Calculated properties

GGA-PBE gives a neutral C vacancy (site 2 of 5) in Ge2Si3C5 (space group P3m1) (40-atom cell) a mean outward shift of the defect site's first shell of neighbours of -0.030 Å and a largest shift of a host atom of 0.039 Å.

GGA-PBEsol gives a neutral Li vacancy (3-fold site) in MoHfLi2O6 (space group No. 146) (40-atom host supercell) a mean outward shift of the defect site's first shell of neighbours of 0.175 Å and a largest shift of a host atom of 1.294 Å.

GGA-PBEsol predicts that a neutral Si vacancy (next to 1 Ge and 3 Si) in SiGe (space group No. 8) (36-atom host supercell) has a mean outward shift of the defect site's first shell of neighbours of -0.544 Å and a largest shift of a host atom of 1.984 Å.

GGA-PBEsol gives a neutral O vacancy (next to 2 Ti and 1 V) in VTiO4 (space group No. 65) (24-atom host supercell) a mean outward shift of the defect site's first shell of neighbours of 0.274 Å and a largest shift of a host atom of 0.301 Å.

GGA-PBE predicts that a neutral Li antisite on the Ti site (site 2 of 2) in LiSbTi2S6 (space group No. 146) (30-atom host supercell) has a mean outward shift of the defect site's first shell of neighbours of 0.146 Å and a largest shift of a host atom of 0.441 Å.

LDA predicts that a neutral N-on-Al antisite in AlGaN2 (space group P3m1) (36-atom cell) has a mean outward shift of the defect site's first shell of neighbours of 0.071 Å and a largest shift of a host atom of 0.191 Å.

GGA-PBEsol gives a neutral Sn vacancy in SnSi5 (space group No. 156) (24-atom host supercell) a mean outward shift of the defect site's first shell of neighbours of -0.625 Å and a largest shift of a host atom of 0.750 Å.

GGA-PBEsol gives a neutral N vacancy in rock-salt TiN (space group No. 225) (32-atom host supercell) a mean outward shift of the defect site's first shell of neighbours of 0.091 Å and a largest shift of a host atom of 0.091 Å.

GGA-PBE predicts that a neutral Br vacancy in Cs4PBr (space group No. 166) (24-atom host supercell) has a mean outward shift of the defect site's first shell of neighbours of 0.087 Å and a largest shift of a host atom of 0.108 Å.

LDA predicts that a neutral Sc vacancy (site 3 of 3) in YSc3InN5 (space group Cm) (30-atom cell) has a mean outward shift of the defect site's first shell of neighbours of 0.177 Å and a largest shift of a host atom of 0.223 Å.

GGA-PBEsol predicts that a neutral Zn vacancy (site 1 of 3) in Zn3CdSn2O8 (space group Pm) (28-atom cell) has a mean outward shift of the defect site's first shell of neighbours of 0.080 Å and a largest shift of a host atom of 1.792 Å.

PBE+D3(BJ) gives a neutral Hf antisite on the Zr site in ZrHfS2Te2 (space group No. 156) (24-atom host supercell) a mean outward shift of the defect site's first shell of neighbours of -0.029 Å and a largest shift of a host atom of 0.030 Å.

r²SCAN predicts that a neutral Ti vacancy in AlTi2N MAX phase (32-atom host supercell) has a mean outward shift of the defect site's first shell of neighbours of 0.077 Å and a largest shift of a host atom of 0.079 Å.

GGA-PBEsol gives a neutral In antisite on the Au site in InCuAuLi (space group No. 216) (32-atom host supercell) a mean outward shift of the defect site's first shell of neighbours of 0.031 Å and a largest shift of a host atom of 0.068 Å.

GGA-PBE predicts that a neutral S vacancy in LaRbS2 (space group No. 166) (-2% biaxial strain in the (0001) plane, 28-atom supercell) has a mean outward shift of the defect site's first shell of neighbours of 0.099 Å and a largest shift of a host atom of 0.099 Å.

PBE+D3(BJ) predicts that a neutral Te vacancy (site 1 of 2) in InTe (space group P-6m2) (32-atom cell) has a mean outward shift of the defect site's first shell of neighbours of -0.361 Å and a largest shift of a host atom of 0.367 Å.

GGA-PBEsol predicts that a neutral Sn vacancy (next to 6 Te) in PbSn2SeTe2 (space group No. 156) (24-atom host supercell) has a mean outward shift of the defect site's first shell of neighbours of -0.074 Å and a largest shift of a host atom of 0.231 Å.

GGA-PBE gives a neutral Se vacancy in Tl3AsSe2S (space group No. 8) (28-atom host supercell) a mean outward shift of the defect site's first shell of neighbours of 0.003 Å and a largest shift of a host atom of 0.655 Å.

r²SCAN predicts that a neutral O vacancy (next to 2 Al and 1 Sc) in Al3ScO6 (space group No. 8) (30-atom host supercell) has a mean outward shift of the defect site's first shell of neighbours of -0.023 Å and a largest shift of a host atom of 0.130 Å.

GGA-PBE predicts that a neutral In vacancy (site 4 of 4) in In4PAs3 (space group No. 35) (32-atom host supercell) has a mean outward shift of the defect site's first shell of neighbours of -0.282 Å and a largest shift of a host atom of 0.366 Å.

GGA-PBE predicts that a neutral Li vacancy in Li2ClBr (space group No. 166) (28-atom host supercell) has a mean outward shift of the defect site's first shell of neighbours of 0.085 Å and a largest shift of a host atom of 0.157 Å.

GGA-PBEsol gives a neutral Hf-on-Ti antisite (site 1 of 2) in HfWTi2O8 (space group Cmm2) (24-atom cell) a mean outward shift of the defect site's first shell of neighbours of 0.076 Å and a largest shift of a host atom of 0.120 Å.

PBE+D3(BJ) predicts that a neutral Hf vacancy in HfSSe (space group No. 156) (27-atom host supercell) has a mean outward shift of the defect site's first shell of neighbours of 0.195 Å and a largest shift of a host atom of 1.022 Å.

GGA-PBEsol gives a neutral Al vacancy (6-fold site) in theta-Al2O3 (30-atom host supercell) a mean outward shift of the defect site's first shell of neighbours of 0.203 Å and a largest shift of a host atom of 0.359 Å.